Computed values

formula & symmetry & system & functional & remark & ionization potential [eV] \\
\hline
alpha-NaFeO2-type SrHfN₂ & R3̄m, no. 166 & (101̄4) facet, N termination above SrHf, from the bulk band edges & HSE & - & 3.3 \\
orthorhombic Sr₂ScAlSe₅ & Cmc2₁, no. 36 & (100) facet, Sr₂ScAlSe₅ termination above Sr₂ScAlSe₅, from the bulk band edges & HSE & - & 5.5 \\
LiB13C2 & Imma & (011) surface, ending in Li over 2 B, from the bulk band edges & HSE & - & 5.9 \\
orthorhombic BaY₂O₄ & Pnma, no. 62 & (001) facet, O termination above O and Ba, from the bulk band edges & r²SCAN & - & 5.1 \\
Sr3MgTa2O9 & P-3m1 & (0001) surface, ending in half a plane of Mg over SrO3, from the bulk band edges & HSE & - & 5.0 \\
Sr6TiO8 & Fm-3m & (100) surface, ending in O over Sr4O2, from the bulk band edges & HSE & - & 4.6 \\
tetragonal AlTiNbO₆ & P4₂nm, no. 102 & (110) facet, 3 O termination above Al₂Ti₂Nb₂O₆, from the bulk band edges & r²SCAN & - & 7.6 \\
cubic Ru₂CrGe & Fm3̄m, no. 225 & (100) facet, 2 Ru termination above CrGe, from the bulk band edges & HSE & - & 3.3 \\
orthorhombic Ti₃Sn₂O₁₀ & Cmm2, no. 35 & (100) facet, 5 O termination above Ti₆Sn₄O₁₀, from the bulk band edges & HSE & - & 8.6 \\
monoclinic Ca₂CrVO₇ & Cm, no. 8 & (201̄) facet, 2 O termination above O, from the bulk band edges & HSE & - & 6.9 \\
orthorhombic BaCaMgSbAs & Cmc2₁, no. 36 & (100) facet, BaCaMgSbAs termination above BaCaMgSbAs, from the bulk band edges & r²SCAN+rVV10 & - & 3.8 \\
monoclinic Cu₂MgSiTe₃S & Cm, no. 8 & (111̄) facet, half a layer of Mg termination above S, from the bulk band edges & HSE & - & 6.0 \\
orthorhombic Ba₄PtTi₂O₁₀ & Cmce, no. 64 & (100) facet, half a layer of O termination above 2 O and Ba₄PtTi₂O₄, from the bulk band edges & r²SCAN & - & 5.1 \\
orthorhombic Sn(SCN)F & Pnma, no. 62 & (011) facet, S termination above C, from the bulk band edges & HSE & - & 6.3 \\
orthorhombic Ca₂PtO₄ & Pbam, no. 55 & (110) facet, Ca termination above O, from the bulk band edges & HSE & - & 4.0 \\
cubic Ag₃AsS₄ & P4̄3n, no. 218 & (100) facet, half a layer of Ag termination above 2 S, from the bulk band edges & r²SCAN & - & 5.5 \\
3R-LaCuO₂ & - & (011̄2) facet, O termination above LaCu, from the bulk band edges & HSE & - & 5.3 \\
monoclinic C₁₆H₆O₈Zn₂ & C2/c, no. 15 & (001) facet, 2 H termination above Zn, from the bulk band edges & HSE & - & 7.3 \\
sulvanite-type Cu₃VSe₄ & - & (111) facet, 3 Cu termination above Se, from the bulk band edges & HSE & - & 6.5 \\
RbSb2 & C2/m & (20-1) surface, ending in Sb over Sb and Rb, from the bulk band edges & r²SCAN+rVV10 & - & 4.6 \\
tetragonal SrS₂ & I4/mcm, no. 140 & (100) facet, S termination above Sr, from the bulk band edges & HSE & - & 4.9 \\
rhombohedral MgSe & R3m, no. 160 & (011̄2) facet, half a layer of Mg termination above Se, from the bulk band edges & HSE & - & 7.6 \\
double perovskite La₂ZnIrO₆ & - & (010) facet, 2 O termination above La, from the bulk band edges & r²SCAN & - & 4.8 \\
alpha-CoC₄N₆ & - & (110) facet, N termination above 2 C, from the bulk band edges & HSE & - & 7.7 \\
tetragonal Ca₂BeSi₂O₇ & P4̄2₁m, no. 113 & (101) facet, O termination above Ca, 2 O, Si and BeO, from the bulk band edges & r²SCAN & - & 6.8 \\
cubic Nd₃Au₃Bi₄ & I4̄3d, no. 220 & (100) facet, half a layer of Nd₂Au₂ termination above 2 Bi, from the bulk band edges & r²SCAN+rVV10 & 4f levels left out & 4.2 \\
triclinic ordered In₀.₅Ga₁.₅O₃ & P1̄, no. 2 & (011) facet, Ga termination above O, from the bulk band edges & r²SCAN & - & 8.2 \\
monoclinic CuAlTeS & Cc, no. 9 & (010) facet, Al termination above TeS, from the bulk band edges & r²SCAN & - & 5.1 \\
monoclinic Ca₂ZnAsN & P2₁/m, no. 11 & (101̄) facet, As termination above CaZn, from the bulk band edges & r²SCAN & - & 3.5 \\
rhombohedral ordered Mg₀.₅Hg₀.₅Se & R3m, no. 160 & (011̄8) facet, MgHgSe₂ termination above MgHgSe₂, from the bulk band edges & HSE & - & 6.1 \\
Bi10Mo3O24 & C2 & (100) surface, ending in BiO over O, from the bulk band edges & HSE & - & 6.7 \\
rhombohedral LaFeO3 & R-3c & (10-14) surface, ending in O over LaFeO, from the bulk band edges & HSE & - & 6.5 \\